VZrHf2N4 (P3m1), in the unit cell of Hf2ZrTaN4 | HSE06 | DOS within ~0.2 eV of E_F 0.334 states/eV per atom
Ga4BSb5 (R3m), on the lattice of Al4BSb5 | WC | DOS within ~0.2 eV of E_F 0.038 states/eV per atom
GaFeSi (F-43m), in the unit cell of FeGaGe | r²SCAN-L (remark: doubtful: the cells may be in different spin or electronic states, so their differences needn't come from the stated change) | DOS within ~0.2 eV of E_F 0.602 states/eV per atom | average v_F 5.013 10⁵ m/s
RhAu2Fe (I-4m2), at 4 GPa | r2SCAN | DOS within ~0.2 eV of E_F 0.443 states/eV per atom | average v_F 5.466 10⁵ m/s | spin polarisation of the electronic states near the Fermi level -38.60 % | maximum atom-resolved spin moment 3.439 μ_B